{"compound": "cubic diamond (C)", "method": "HSE06 (partly with r²SCAN force constants) + Boltzmann transport (3- and 4-phonon scattering)", "remark": "only informally compared with measurements", "lattice thermal conductivity at room temperature without isotope scattering [W/m·K]": 3630}
{"compound": "the gas-phase dissociative ionization e⁻ + SnMe3(dmae) → SnMe3⁺ + dmae + 2 e⁻", "system": "dmae: 2-dimethylaminoethoxo", "method": "ωB97M-V//ωB97X-D3(BJ)", "remark": "not checked against measurements", "thermochemical threshold Eth(0 K) [eV]": 9.93}
{"compound": "Sr-doped polar orthorhombic ZrO2 (Pca2₁) with Sr on 3.12% of cation sites and charge-compensating vacancies on 1.56% of O sites", "system": "εxx = εyy = +2% referred to the polar phase's (001) plane, this phase's own lowest-energy orientation, one SQS realization, Zr31SrO63", "method": "HSE06 on r²SCAN+rVV10 geometries", "remark": "not checked against measurements", "ΔE_HOMO relative to the polar Pca2_1 film, aligned at the anions [eV]": -0.02, "ΔEC relative to the polar Pca21 film (aligned at the anions) [eV]": 0.08}
{"compound": "amorphous In-Ga-Zn-O (In:Ga:Zn = 3:1:2)", "system": "Zn atom (bonded to 5 O at 1.98 to 2.23 Å), defect-free quenched configuration #3", "method": "r2SCAN", "remark": "such values missed their lab check; a learned potential made the glass", "⁶⁷Zn NMR quadrupolar coupling parameter C_Q [MHz]": 13.0, "quadrupolar asymmetry parameter ηQ": 0.67}
{"compound": "Al2O3 on Al0.25Ga0.75N(0001)", "system": "Al atom (bonded to 4 N at 1.89 to 1.91 Å; 6.0 Å into the Al0.25Ga0.75N from the interface at the Ga face (0001) of Al0.25Ga0.75N) in a stack", "method": "PBEsol ΔSCF on HSE06 geometries", "remark": "atoms' shifts narrowly missed their lab check; one small model of the interface; the glass has partly ordered; the frozen core made Al's shifts 12% off in test molecules", "EB − ⟨EB⟩ for Al 2p (average taken inside the Al0.25Ga0.75N) [eV]": -0.01, "initial-state component of the aluminum 2p chemical shift from the mean peak position inside the Al0.25Ga0.75N [eV]": -0.01, "Al 2p binding-energy shift due to final-state effects (reference: average line inside the Al0.25Ga0.75N) [eV]": 0.00}
{"compound": "interstitial N at the asymmetric 52.2° grain boundary (3 -4 0)/(2 -11 10) (Σ75) in fcc Cu", "system": "site ranked 64 of 90 from the most stable by a learned potential, 1.04 solute atoms per nm²", "method": "PBEsol", "remark": "not checked against measurements", "segregation energy vs. lowest-energy bulk site in Cu (E_seg < 0: bound) [eV]": -0.26}
{"compound": "Be-doped wurtzite ZnO with Be on 4.17% of cation sites", "system": "stress-free, single Zn46Be2O48 special quasirandom structure, lowest-barrier path found without constraints for polarization reversal in 48 formula units", "method": "r²SCAN+rVV10", "VTS per cation [Å3]": 23.39, "c/a (TS)": 1.613, "calculated bandgap (at the transition state) [eV]": 1.33}
{"compound": "quartz (SiO2)", "space_group": "P3221, #154", "system": "silver in an interstitial position, net spin moment: 1 μB for charge 0, 0 μB for charge -1, metastable defect configuration for charge -1", "method": "DD-r²SCAN", "remark": "one charge is never the lowest (negative U)", "mass-weighted structural difference ΔQ = (Σ mi ΔR_i²)^½ between charge states 0 and -1 [amu^½ Å]": 2.95, "maximum ionic displacement between the 0 and -1 charge states [angstrom]": 0.27}
{"compound": "Ru(0001), with a quarter layer of O in hcp hollows (2×2)", "system": "etch step *Ru + *OH + HCl(g) → *Ru-Cl + H2O(g) (HCl turning OH into H2O; once the site has reacted with 1 HCl), periodic surface cell, 1.01 nm² in area", "method": "RPBE//r²SCAN+rVV10", "remark": "not checked against measurements", "initial-state adsorption energy E_ads (negative values indicate binding) [eV]": 0.07, "reaction energy from the separated reactants to the separated products [eV]": -1.22, "ΔE (separated reactants → separated products, best site) [eV]": -1.47, "energy of reaction from the isolated reactants to the adsorbed products, without desorption [eV]": -1.05}
{"compound": "Hf(HCl)(NH)Cl2* formation from Hf(NH2)Cl3* on Hf/N-terminated HfN(100)", "method": "RPBE//rev-vdW-DF2", "remark": "the program warned about an electronic state; the top lies below the separated reactants or products", "ETS − EIS, with the adsorbed reactant as initial state [eV]": 2.76}
{"compound": "reaction Ti(N(CH3)2)4(g) + 13 AlH(CH3)2(g) → Al3Ti(s) + 4 Al(N(CH3)2)(CH3)2(g) + 6 Al(CH3)3(g) + 13/2 H2(g)", "method": "r²SCAN+rVV10//rev-vdW-DF2", "remark": "this method missed its lab check, putting depositions too far uphill", "reaction energy (electronic) [eV]": -7.96, "reaction Gibbs energy at 200 °C with all gaseous species at partial pressures of 1 bar [eV]": -7.64, "reaction Gibbs energy at 300 °C with all gaseous species at partial pressures of 1 bar [eV]": -7.65, "reaction Gibbs energy at 400 °C with all gaseous species at partial pressures of 1 bar [eV]": -7.66}
{"compound": "wurtzite ZnO co-doped with Li (4.17% of cation sites) and B (4.17% of cation sites)", "system": "stress-free, Zn44Li2B2O48 SQS supercell, one configuration", "method": "r²SCAN+rVV10", "remark": "not checked against measurements", "clamped static relative permittivity perpendicular to the c axis": 8.99, "clamped static relative permittivity along the c axis": 9.55}
{"compound": "a-Al2O3 with a surface OH coverage of 7.2 per nm²", "system": "reaction O-H* + MoO2Cl2 → O-MoO2Cl* + HCl at a full inhibitor layer of butyltrihydroxysilane (bound by Si(nBu)(OH)3 + OH* → SiC4H11O3* + H2O; 3.6 per nm²), less one molecule per cell,, 1.11 nm² slab cell, gas phase at 10 Pa", "method": "transition-state theory on rev-vdW-DF2//r²SCAN+rVV10", "remark": "not checked against measurements; an unconfirmed saddle; one patch of a glass that a learned potential made; the slab has a lower form; with estimated vibrations", "Arrhenius activation energy of the surface reaction starting from the adsorbed state at 400 °C [eV]": 0.24, "log10 of the surface reaction rate constant relative to the adsorbed state, k in s⁻¹, T = 400 °C": 11.4, "log10 of the rate constant of the reverse reaction in s⁻¹ at 400 °C": 12.0, "log10 γ (γ = reaction probability per collision) at 400 °C": -0.8}
{"compound": "gas-phase formation of WClF5 and SiH2ClF from WF6 and SiH2Cl2 via ligand exchange", "method": "transition-state theory with Eckart tunneling on PBE0-D3(BJ)//ωB97X-D3(BJ)", "remark": "not checked against measurements", "log10 of the high-pressure-limit rate constant (cm³ molecule⁻¹ s⁻¹) at 100 °C": -32.2, "log10 of the high-pressure-limit rate constant (cm³ molecule⁻¹ s⁻¹) at 200 °C": -28.5, "log10 of the high-pressure-limit rate constant (cm³ molecule⁻¹ s⁻¹) at 300 °C": -26.0, "log10 of the high-pressure-limit rate constant (cm³ molecule⁻¹ s⁻¹) at 400 °C": -24.3}
{"compound": "bare W(100) surface", "system": "one impact of a neutral 15 eV He atom, incident along the normal, on a line that passes 1.87 Å from W at the top and 0.60 Å from W 1.5 Å below the top, slab at 0 K, at the moment of the greatest force on the projectile", "method": "PBEsol on r²SCAN geometries", "remark": "not checked against measurements; one trajectory, not a mean", "potential energy with respect to the substrate at rest and the projectile at infinite separation [eV]": 10.90}
{"compound": "dissociative electron ionisation of an isolated LuBr molecule into Lu⁺, neutral Br and 2 outgoing electrons", "method": "B2GP-PLYP-D3(BJ)//ωB97X-D3(BJ)", "remark": "not checked against measurements; includes a large, rough spin-orbit shift", "thermochemical threshold Eth(0 K) [eV]": 10.21}
{"compound": "a shorted capacitor of wurtzite Al0.67Sc0.33N (0001) between Ti-ended TiN(111) electrodes", "system": "8 cation planes thick, ordered alloy with zigzag chains of the rarer cation, rock-salt TiN strained to fit the film, single domain, with 1/3 N added for each outermost cation at its top interface, polarized toward the top interface, planes counted from the interface that the polarization points away from", "method": "r²SCAN+rVV10", "remark": "not checked against measurements; the electrode is strained by up to 5.6%", "out-of-plane polar shift between the cation and anion sublattices at cation layer 7 [angstrom]": 0.52, "out-of-plane polar shift between the cation and anion sublattices at cation layer 8 [angstrom]": 0.57}
{"compound": "amorphous In-Ga-Zn-O (In:Ga:Zn = 5:1:3)", "system": "O atom (bonded to 4 In at 2.12 to 2.19 Å), defect-free quenched configuration #4", "method": "LAK on r²SCAN geometries", "remark": "such values missed their lab check; a learned potential made the glass", "¹⁷O QCC (C_Q) [MHz]": 2.48}
{"compound": "gas-phase ligand exchange SiCl4 + Al(N(CH3)2)3 → SiCl3N(CH3)2 + Al(N(CH3)2)2Cl", "method": "transition-state theory with Eckart tunneling on PW6B95-D3(BJ)//ωB97X-D3(BJ)", "remark": "not checked against measurements", "log10 of the high-pressure-limit rate constant (cm³ molecule⁻¹ s⁻¹) at 100 °C": -16.3, "log10 of the high-pressure-limit rate constant (cm³ molecule⁻¹ s⁻¹) at 200 °C": -16.1, "log10 of the high-pressure-limit rate constant (cm³ molecule⁻¹ s⁻¹) at 300 °C": -15.9, "log10 of the high-pressure-limit rate constant (cm³ molecule⁻¹ s⁻¹) at 400 °C": -15.8}
{"compound": "Σ17(223)[1-10] STGB in fcc Al", "method": "PBEsol + Landauer transport", "remark": "the same calculation in r2SCAN missed its lab check", "specific resistance [fΩ m²]": 0.299, "electron reflection coefficient R (mean) [%]": 30.7, "conductance per area from the Landauer formula [×10¹⁵ S/m²]": 1.025}
{"compound": "bond scission of adsorbed HCO that gives CH* and O* on molybdenum (111)", "method": "rev-vdW-DF2", "remark": "not checked against measurements", "reaction energy at infinite separation of the adsorbed species [eV]": -1.52}
{"compound": "WCl4(NH2)⁻ + Cl dissociation channel of electron attachment to an isolated WCl5(NH2) molecule", "method": "PBE0-D3(BJ)//ωB97X-D3(BJ)", "remark": "not checked against measurements", "thermochemical threshold Eth(0 K) [eV]": -0.91}
{"compound": "pair of neutral P and Ga atoms in vacuum", "system": "spin-polarized (unrestricted), lowest state found", "method": "scalar-relativistic r²SCAN", "N↑ − N↓ at 1.8 Å separation": 2, "N↑ − N↓ at 2 Å separation": 2}
{"compound": "tetragonal SnO2 (P42/mnm) with 4.17% of the Sn atoms replaced by Ta (1.1×10²¹ cm⁻³)", "system": "periodic neutral impurities, r2SCAN lattice of the undoped host, spin-orbit coupling neglected", "method": "TASK on r²SCAN geometries", "remark": "not checked against measurements; the Fermi level is uncertain", "EF − E_CBM [eV]": 1.164}